formula, system, method, remark, stable charge with the Fermi level at the VBM of ZnO [e], stable charge with the Fermi level at the CBM of ZnO [e]
H at an O vacancy near the interface of amorphous Al₂O₃ with ZnO(112̄0), "0.5 Å deep in a-Al₂O₃, measured from interface 1", TASK, one site in one model; shallow levels aren't counted; the passivant doesn't stay bonded at the defect; its depth differs with its charge, 3, 1